compound	space group	case	functional	remark	result
O vacancy near the a-Al2O3/SnO(001) interface	-	2.7 Å into the SnO from interface 1, total charge +1, reaction: H in the O vacancy → the vacancy + H on a nearby anion	HSE06+D3(BJ) + transition-state theory with a kT/h prefactor	one path at one site in one model; not checked against measurements	log10(kf/s⁻¹) with zero-point energy correction at 125 °C -6.9; log10(kf/s⁻¹) with zero-point energy correction at 400 °C 1.4; log10 kr (s⁻¹, ZPE-corrected, T = 125 °C) 7.8; log10 kr (s⁻¹, ZPE-corrected, T = 400 °C) 10.1
zinc-blende SiGe	-	P–H defect pair (P_Si–H_i), an ordered alloy, in its lowest form at each charge	r2SCAN meta-GGA	not checked against measurements	minimum principal component of the elastic dipole tensor for q = 0 (positive = expansive) 0.2 eV; second-largest principal component of the elastic dipole tensor for charge state 0 (positive if the defect expands the lattice) 0.2 eV; highest principal component of the elastic dipole tensor, P_max (charge state 0, positive for expansion of the host) 2.6 eV
interstitial O at the 52.2° Σ75 asymmetric GB in bcc Mo with (3 -4 0)/(2 -11 10) planes	-	site ranked 1 of 142 from the most stable by a learned potential, 0.67 solute atoms per nm²	LAK + Landauer transport	the same calculation in r2SCAN missed its lab check on pure metals' clean boundaries	impurity-induced excess boundary resistance (resistance × area) 0.010 fΩ m²; specific resistance 1.01 fΩ m²; mean electron reflectivity seen from the (3 -4 0) grain 53.8 %; mean electron reflectivity seen from the (2 -11 10) grain 53.1 %; G/A (Landauer) 0.5293 ×10¹⁵ S/m²
amorphous Ga-Zn-O with Ga:Zn = 1:5	-	O atom (neighbours Ga at 1.81 Å (which has 3 O), Zn at 2.00 Å (4 O), Zn at 2.01 Å (4 O), Zn at 2.16 Å (4 O); 2.85 Å from the defect) at an O vacancy (charge +1; the missing O was bonded to 2 Ga and 1 Zn; nearest metals Ga at 1.6 Å, Zn at 1.8 Å, Ga at 2.1 Å, Zn at 3.4 Å and Zn at 3.4 Å)	HSE06 on r²SCAN geometries	not checked against measurements; a learned potential made the glass; this form is never the stable one in HSE06	¹⁷O isotropic hfcc -24.8 MHz; ¹⁷O hyperfine tensor eigenvalue closest to zero -12.1 MHz; intermediate-magnitude principal component of the oxygen-17 hyperfine interaction -12.2 MHz; largest-magnitude principal value of the ¹⁷O hyperfine tensor -50.1 MHz
gaseous MoMe5	-	name: pentamethylmolybdenum	ωB97M-V//ωB97X-D3(BJ)	-	Mo 4d contribution to the orbital from which the electron is removed in vertical ionisation 88 %; H 1s contribution to the orbital from which the electron is removed in vertical ionisation 8 %; rms radius of the hole orbital for vertical ionization 1.4 Å
zinc-blende-type GaN alloyed with Mg and Si at cation fractions of 4.17% and 4.17%, respectively	-	stress-free, one quasi-random Ga44Mg2Si2N48 cell	DFT-LDA	not checked against measurements	energy difference from the wurtzite phase, E − E_wurtzite 18.3 meV per formula unit
tetragonal (P4mm) PbTiO3(001) sandwiched between short-circuited Pt(001) electrodes	-	21 cation planes thick, ending in TiO2, fcc Pt strained to fit the film, abrupt single-domain model	TASK on r²SCAN+rVV10 geometries	the same calculation in r2SCAN+rVV10 missed its lab check; includes any change in the interface's bonding	electron barrier change ΔΦn upon polarization switching (away from the electrode minus toward it) 0.54 eV
one Bi atom on a free-standing graphene membrane with a H-terminated nanopore made by removing one six-membered ring, with 6 rim atoms bearing one H each	-	-	r²SCAN+rVV10	not checked against measurements; assumes that the spin changes freely	through-plane migration barrier across the sheet from the landing site 1.95 eV
OH⁻-induced splitting of the B–O bond in the borosilicate glass model B(OH)F-OSi(OH)3 under aqueous conditions	-	3 further explicit waters, etchant at 1 mol/L, an alternative to the lowest path found, associative path	ωB97M-V/SMD//B3LYP-D4	this method missed its lab check	effective activation Gibbs energy at 25 °C (maximum rise above the lowest preceding minimum, reactants included) 73.5 kJ/mol
OH-terminated amorphous Al2O3 (7.2 OH nm⁻²)	-	Mo(C6H6)2 adsorbed on a full inhibitor layer of acetylacetone (enol) (bound by Hacac + OH* → C5H7O2* + H2O; 3.6 per nm²), less one molecule per cell,, 1.11 nm² cell	transition-state theory on r²SCAN+rVV10	not checked against measurements; a structure isn't fully relaxed; one patch of a glass that a learned potential made; the slab has a lower form; with estimated vibrations	activation energy for molecular desorption from the Arrhenius equation at 250 °C 0.43 eV; log10(A_des / s⁻¹) for molecular desorption at 250 °C 16.4; log10[k_des,mol (s⁻¹)] at 150 °C 11.3; log10[k_des,mol (s⁻¹)] at 250 °C 12.3; log10[k_des,mol (s⁻¹)] at 350 °C 12.9
alpha-cristobalite SiO2(101) with 4.9 surface hydroxyls per nm² present as single silanols	-	reaction BuSH → SBu* + H* (by S-H scission, opening one of the surface's Si-O bonds; BuSH = butanethiol), 1.63 nm² cell, gas at 10 Pa	transition-state theory on rev-vdW-DF2//r²SCAN+rVV10	this method missed its lab check on sticking probabilities; the product can fall back, so it assumes a further step that takes 1 s; with estimated vibrations	log10 of the net turnover frequency in s⁻¹ at 150 °C, neglecting competing reactions -27.1; log10 of the net turnover frequency in s⁻¹ at 250 °C, neglecting competing reactions -24.8; log10 of the net turnover frequency in s⁻¹ at 350 °C, neglecting competing reactions -23.2; log10 of the net turnover frequency in s⁻¹ at 450 °C, neglecting competing reactions -22.0
aqueous-phase deprotonation [Y(OH)(H2O)7]²⁺ → [Y(OH)2(H2O)5]⁺ + H⁺ + H2O	-	-	PBE0-D3(BJ)/SMD//B3LYP-D4 with 12 explicit outer waters	the same calculation in ωB97M-V/SMD missed its lab check; the method's mean absolute error on like measurements is 2.2 log units	acid dissociation exponent at 25 °C 5.8
β-Si3N4(0001) with Cl and NH coverages of 6.0 and 6.0 nm⁻²	-	aniline adsorbed, 1.50 nm² cell	r²SCAN+rVV10	not checked against measurements	E_ads of the molecule (negative = bound) -0.41 eV
random zinc-blende GaAs0.5P0.5 alloy	-	-	r2SCAN meta-GGA	-	mean Bader partial charge of Ga 0.85 e; mean Bader partial charge of P -0.91 e; mean Bader partial charge of As -0.78 e
gaseous SiCl(NMe2)3	-	name: chlorotris(dimethylamino)silane	binary-encounter-Bethe (BEB) theory on Hartree-Fock orbitals with an ωB97M-V threshold	not checked against measurements	k_ion (Maxwellian electrons, kBT = 2 eV) 8.7e-16 m³/s; k_ion (Maxwellian electrons, kBT = 3 eV) 6e-15 m³/s; k_ion (Maxwellian electrons, kBT = 5 eV) 3.7e-14 m³/s; k_ion (Maxwellian electrons, kBT = 10 eV) 1.9e-13 m³/s
isolated neutral F–Sb diatomic system	-	lowest electronic state found, relative to the separate atoms	scalar-relativistic Hartree-Fock	not checked against measurements	potential energy of interaction with the atoms 0.2 Å apart 8440.5 eV; potential energy of interaction with the atoms 0.25 Å apart 5197.5 eV; potential energy of interaction with the atoms 0.3 Å apart 3422.0 eV; potential energy of interaction with the atoms 0.35 Å apart 2386.7 eV; potential energy of interaction with the atoms 0.4 Å apart 1721.4 eV; potential energy of interaction with the atoms 0.45 Å apart 1253.4 eV
gas-phase reaction As(SH)3 → As(SH)2 + SH	-	-	a collision-limit estimate on ωB97M(2)//PBE0-D3(BJ)	not checked against measurements	log10 of an upper bound on the high-pressure rate constant in s⁻¹ at 200 °C -8.7; log10 of an upper bound on the high-pressure rate constant in s⁻¹ at 300 °C -4.0; log10 of an upper bound on the high-pressure rate constant in s⁻¹ at 400 °C -0.8
the gas-phase dissociative ionization e⁻ + SeH(NHMe) → Se(NHMe) + H⁺ + 2 e⁻	-	-	r²SCAN-D4//ωB97X-D3(BJ)	not checked against measurements	thermochemical threshold at 0 K 16.26 eV
GaAs	F-43m	Si on As's site at the antiphase boundary on (110), after sliding sideways from the ideal structure, charge -1, relative to its site in the bulk	r²SCAN (VASP)	not checked against measurements	site energy at 1.1 Å from the fault center with 1 As and 3 Ga neighbors -0.417 eV; relative energy of the site adjacent to 4 gallium atoms at a distance of 3.0 Å from the middle of the fault 0.045 eV; relative energy of the site adjacent to 4 gallium atoms at a distance of 5.0 Å from the middle of the fault -0.012 eV; relative energy of the site adjacent to 4 gallium atoms at a distance of 7.0 Å from the middle of the fault 0.017 eV
InGaZnO4 in a low-density amorphous state at 5.53 g/cm³	-	O atom (bonded to 3 In and 1 Ga; to 3 In without the defect; 3.59 Å from the defect) at interstitial H (charge -1; as H on metal; nearest metals Zn at 1.6 Å, Zn at 1.7 Å, In at 3.2 Å, In at 3.4 Å and Zn at 3.4 Å)	r2SCAN meta-GGA	such values missed their lab check; a learned potential made the glass; usually not the lowest form at this charge	¹⁷O QCC (C_Q) -3.41 MHz; quadrupolar asymmetry parameter ηQ 0.78
amorphous In-Zn-O with In:Zn = 1:3	-	Zn atom (neighbours O at 1.97, 1.98, 1.99 and 2.04 Å; H at 1.76 Å; nearest metal Zn at 2.77 Å; 1.76 Å from the defect) at interstitial H (charge 0; as H on metal; nearest metals Zn at 1.8 Å, Zn at 1.8 Å, Zn at 2.4 Å, Zn at 3.0 Å and Zn at 3.1 Å)	LAK on r²SCAN geometries	a learned potential made the glass; the structure isn't a minimum in HSE06; this form is never the stable one in HSE06	s contribution to the local spin moment in the PAW sphere -0.012 electrons; atomic p spin population (PAW sphere) -0.009 electrons; spin-up minus spin-down d occupation in the atom's PAW sphere 0.086 electrons
amorphous In-Ga-Zn-O (In:Ga:Zn = 3:1:2)	-	In atom (with a share of the trapped electrons; neighbours O at 2.15, 2.27, 2.29 and 2.35 Å; nearest metal Zn at 2.70 Å; 1.93 Å from the defect) at an O vacancy (charge 0; the missing O was bonded to 3 In and 1 Zn; nearest metals Zn at 1.6 Å, In at 1.9 Å, In at 2.5 Å, In at 2.9 Å and In at 3.1 Å)	r²SCAN ΔSCF	not checked against measurements; a learned potential made the glass; it may ionize in a larger cell	ΔBE(In 3d) relative to the In mean in the defect-free film -0.52 eV
gas-phase reaction LaCp3 + NH3 → LaCp2(NH2) + CpH	-	-	transition-state theory on ωB97M(2)//PBE0-D3(BJ)	not checked against measurements; the saddle lies below the separated products; the barrier from the reactants' complex may be much higher	log10(k_obs/s⁻¹) under pseudo-first-order conditions, 100 Pa co-reactant, 200 °C -7.5; log10(k_obs/s⁻¹) under pseudo-first-order conditions, 100 Pa co-reactant, 300 °C -5.6; log10(k_obs/s⁻¹) under pseudo-first-order conditions, 100 Pa co-reactant, 400 °C -4.3
S-doped InP (F-43m, 3.1×10²⁰ cm⁻³, 1.56% of P sites substituted)	-	periodic array of neutral dopants, at the undoped r2SCAN+rVV10 lattice, no spin-orbit coupling	LAK on r²SCAN geometries	not checked against measurements	number of conduction electrons per impurity atom 1
bare NiSi(010), in the setting Pnma, whose b is the shortest axis	-	HfCl4 adsorbed on a full inhibitor layer of aniline (bound by aniline → C6H6N* + H*; 2.7 per nm²), less one molecule per cell,, 1.13 nm² cell	transition-state theory on optB88-vdW//r²SCAN+rVV10	not checked against measurements; the slab has a lower form; with estimated vibrations	activation energy for molecular desorption from the Arrhenius equation at 250 °C 1.30 eV; log10[k_des,mol (s⁻¹)] at 150 °C 2.5; log10[k_des,mol (s⁻¹)] at 250 °C 5.5; log10[k_des,mol (s⁻¹)] at 350 °C 7.5
an isolated pair of neutral Br and Cs atoms	-	lowest electronic state found, spin-unrestricted	scalar-relativistic r²SCAN	-	excess of α over β electrons at an interatomic distance of 0.3 Å 2; excess of α over β electrons at an interatomic distance of 0.35 Å 2; excess of α over β electrons at an interatomic distance of 0.4 Å 0.00; excess of α over β electrons at an interatomic distance of 0.45 Å 0.00; excess of α over β electrons at an interatomic distance of 0.5 Å 2; excess of α over β electrons at an interatomic distance of 0.7 Å 2
electron-attachment-induced cleavage of vapor-phase SiCl2(SH) into neutral SiCl(SH) and the atomic chlorine anion	-	-	PBE0-D3(BJ)//ωB97X-D3(BJ)	not checked against measurements	thermochemical threshold at 0 K -0.55 eV
Cl-terminated Si(001)-(2×1)	-	reaction C (second layer) + Si (top layer) → C (top layer) + Si (second layer) (direct exchange between the top two layers; the two bonded atoms swap places directly, with no adatom or vacancy to help), 2.36 nm² cell	transition-state theory on r²SCAN+rVV10	not checked against measurements	log10 of the rate constant in s⁻¹ at 400 °C -10.2; log10 of the rate constant in s⁻¹ at 600 °C -4.7; log10 of the rate constant in s⁻¹ at 800 °C -1.3; log10 of the rate constant in s⁻¹ at 1000 °C 1.0
amorphous In-Ga-Zn-O (In:Ga:Zn = 2:1:3)	-	In atom (bonded to 5 O; 2.98 Å from the defect) at an O vacancy holding two H (charge +2; as one H on metal and a hydroxyl; the missing O was bonded to 1 In and 2 Zn; nearest metals Zn at 1.9 Å, In at 2.2 Å, Zn at 2.4 Å, In at 3.1 Å and Zn at 3.6 Å)	r2SCAN meta-GGA	not checked against measurements; a learned potential made the glass; without the cell's charged background, about 0.2 eV higher per unit of positive charge; with the core hole its sign may differ	initial-state ΔBE(In 1s) vs. the In mean in the defect-free film 0.45 eV; ΔEB(In 1s, initial state) with respect to the same site in the defect-free cell 0.31 eV
TaN	P-6m2, no. 187	bound F–vacancy pair, with the vacancy on the Ta site,, F next to 2 Ta and 4 N	r²SCAN+rVV10 on rescaled r²SCAN geometries	not checked against measurements	vacancy trapping energy of interstitial fluorine neglecting zero-point energy (positive when trapping is favorable) 3.50 eV; F–vacancy binding energy (relative to interstitial F, positive for attraction, with r2SCAN ZPE correction) 3.52 eV
clean m-HfO2(-111)	-	surface O atom (bonded to 3 Hf, and to Si of the adsorbate; 0.2 Å below the adsorbate-free surface's top heavy atom) beside reacted Si2Cl6 (split into Cl4Si2 (on Hf and O) and 2 × Cl (on Hf)), coverage 0.76 per nm²	PBEsol ΔSCF on r²SCAN+rVV10 geometries	its lab check passed, but had no case like this; other products may be lower	O 1s BE (vs. E_vac of the adsorbate-free surface, one-point calibration to experiment) 537.39 eV; O 1s BE shift from the substrate signal 1.74 eV
SrSn4	Cmcm	r2SCAN structure, axes a < c < b	PBEsol + Boltzmann transport with a constant mean free path	the same calculation in r2SCAN missed its lab check	apparent carrier conc. n_Hall at 295 K (from magnitude of avg. RH) 32.7 ×10²² cm⁻³; μH(295 K) per nm of mean free path 0.135 cm2/V·s